Simulation summary

Task: estimate the DFT-LDA result for rutile TiO2 with 4 Ti replaced by In and 4 by Sb in a supercell of 8 formula units (lowest arrangement found, stress-free, space group P-421m, the ideal rutile cell's axes a ≤ b, single domain at 0 K and fixed strain) (remark: the same calculation in r2SCAN+rVV10 missed its lab check; the gap is narrow, which makes responses unsure; undoped rutile TiO2 comes out much too soft).
Answer: average static dielectric constant 12.9, ε_s along a 14.3, static relative permittivity along the b axis 14.3 and static relative permittivity along the c axis 10.0

Task: estimate the DFT-LDA result for HfO2 (polar orthorhombic, No. 29) doped with Lu and Nb on 6.25% and 6.25% of the cation sites respectively (zero stress, one Hf28Lu2Nb2O64 special quasirandom structure (SQS)).
Answer: one third of the trace of the static dielectric tensor at fixed strain 21.9, ε_11^S (static, a = long axis) 19.8, static dielectric constant along b at fixed strain 24.4 and static dielectric tensor component ε_33 at fixed strain, with 3 along the polar axis c 21.6